Simulation summary

hybrid DFT (HSE06) gives the CdZn2SeTe2(100) surface (No. 119) (10.7 Å thin film) an ionization energy of 5.70 eV.

DFT-PBEsol predicts that Ga substituting for In in a sheet of InS (1 in 18) has an ionization energy of 6.32 eV.

DFT-PBEsol gives a (010)-oriented surface of ZnSnO3 (zinc tin trioxide) (No. 30) (3.9 Å thin film) an ionization energy of 6.23 eV.

DFT-PBEsol predicts that the wolframite-type gallium orthoniobate(001) surface (9.9 Å thin film) has an ionization energy of 6.95 eV.

DFT (LDA) gives the Cs2AgNbS4(010) surface (No. 70) (14.1 Å thin film) an ionization energy of 4.70 eV.

r²SCAN+D3(BJ) gives an ultrathin sheet of BiSbSe3 (No. 31) (number of layers: 1) (remark: doubtful) an ionization energy of 5.42 eV.

DFT (LDA) predicts that the (110) surface of CdSn4Se5 (I4/m) (13.2 Å film) has an ionization energy of 4.51 eV.

DFT (LDA) gives the (010) surface of GeSiO4 (Cmmm) (15.3 Å film) an ionization energy of 7.95 eV.

hybrid DFT (HSE06) predicts that a thin film exposing the (100) face of BaCuSF (barium copper sulfide fluoride) (approx. thickness 8 Å, Br instead of the outermost F) has an ionization energy of 5.50 eV.

sX-LDA predicts that a thin film exposing the (100) face of Cd3Zn2S5 (thickness ≈ 8 Å, indexed as {110} in the underlying cubic cell, Te substituted for the outermost S) has an ionization energy of 5.44 eV.

DFT-PBEsol predicts that the Fr2Zn2Te3(010) surface (No. 12) (4.5 Å thin film) (remark: doubtful: the cells may differ in a second way, such as a distortion that only some of them made, so their differences needn't come from the stated change) has an ionization energy of 4.39 eV.

DFT (r2SCAN) gives the CdSbP(100) surface (No. 5) (4.4 Å thin film) an ionization energy of 4.67 eV.

hybrid DFT (HSE06) predicts that the CaZnP(110) surface (No. 12) (3.7 Å thin film) has an ionization energy of 4.23 eV.

DFT (r2SCAN) gives the (010) surface of Pb2CdSe2Te (Immm) (9.1 Å film) an ionization energy of 4.50 eV.

HISS predicts that the Fr5HF4(001) surface (No. 87) (9.2 Å thin film) has an ionization energy of 4.12 eV.

hybrid DFT (HSE06) gives the (010) surface of KNaC2 (Pnma) (8.2 Å film) an ionization energy of 5.46 eV.

hybrid DFT (HSE06) gives the (100) surface of Mg5Se4Te (I-4m2) (6.4 Å film) an ionization energy of 5.91 eV.

hybrid DFT (HSE06) predicts that the Nb2Te3(010) surface (No. 12) (3.6 Å thin film) has an ionization energy of 5.05 eV.

PBEsol+SOC predicts that a (001)-oriented surface of SrPo (strontium polonide) (No. 225) (13.5 Å thin film) has an ionization energy of 3.77 eV.

optB86b-vdW gives the SiGe(100) surface (No. 5) (12.3 Å layer with hydrogen surface passivation) an ionization energy of 4.86 eV.

DFT (r2SCAN) predicts that the Cs2CuAuCl2Br4(100) surface (No. 139) (14.9 Å thin film) has an ionization energy of 6.02 eV.

DFT (LDA) gives a sheet of Bi5SbSe3Te6 (remark: doubtful) an ionization energy of 5.66 eV.

r²SCAN+D3(BJ)-ATM predicts that the K2HOBr(010) surface (No. 11) (4.2 Å thin film) has an ionization energy of 5.14 eV.

PBEsol+D3(BJ) gives the Zn4SSe3(11-20) surface (No. 156) (7.9 Å thin film) an ionization energy of 6.07 eV.

HSEsol gives the Pb2SeTe(110) surface (No. 31) (12.6 Å thin film) an ionization energy of 4.93 eV.

hybrid DFT (HSE06) predicts that the MgZn2S2Se(100) surface (No. 44) (5.8 Å thin film) has an ionization energy of 6.44 eV.

optB88-vdW gives an ultrathin sheet of W2Mo3S2Se8 (No. 8) (number of layers: 1) an ionization energy of 5.77 eV.

hybrid DFT (HSE06) predicts that a (010)-oriented surface of K2W2O7 (dipotassium ditungstate) (No. 14) (6.9 Å thin film) has an ionization energy of 6.43 eV.

HISS gives the CdAlSbS(11-20) surface (No. 160) (6.4 Å thin film) an ionization energy of 5.89 eV.

MGGAC predicts that the BeZn2S3(010) surface (No. 44) (16.5 Å thin film) has an ionization energy of 6.57 eV.

r²SCAN+D3(BJ) predicts that the neutral H vacancy (6-fold site) in a sheet of LaH2Cl (supercell size: 72 atoms) has an ionization energy of 4.89 eV.

vdW-DF-cx predicts that an ultrathin sheet of In3GaTeSe3 (remark: doubtful) has an ionization energy of 5.92 eV.